Calculated properties

compound, space group, theory, ε′(633 nm), imaginary permittivity ε″ at 633 nm
Zn3Ni4Sc2, Cmce, DFT-r2SCAN, -7.5, 20